According to transition-state theory on optB88-vdW//r2SCAN+rVV10, trimethoxy(propyl)silane adsorbed on SiOCH, modeled as methylated amorphous SiO2 with 2.8 Si-CH3 and 1.4 OH per nm² (supercell area 1.45 nm², p_gas = 10 Pa) (remark: not checked against measurements; one patch of a glass that a learned potential made; the slab may have a lower form) has a log10 θeq of the intact molecule at 250 °C, neglecting reactions of -4.2.
According to transition-state theory on optB88-vdW//r2SCAN+rVV10, 1,2,4-triazole adsorbed on Ru (0001), bare (supercell area 1.01 nm², p_gas = 10 Pa) (remark: not checked against measurements) has a log10 θeq of the intact molecule at 250 °C, neglecting reactions of -2.7.
At the transition-state theory on rev-vdW-DF2//r2SCAN+rVV10 level, Hf(NO3)4 adsorbed on a full inhibitor layer of acetylacetone (enol) (bound by Hacac + NH2* → C5H7O2* + NH3; 3.4 per nm²), less one molecule per cell, on a-Si3N4 with an areal density of 4.3 per nm² for NH2 and 4.3 per nm² for NH (supercell area 1.16 nm², p_gas = 10 Pa) (remark: not checked against measurements; one patch of a glass that a learned potential made; the slab has a lower form; with estimated vibrations) shows a log10 θeq of the intact molecule at 250 °C, neglecting reactions of -2.7.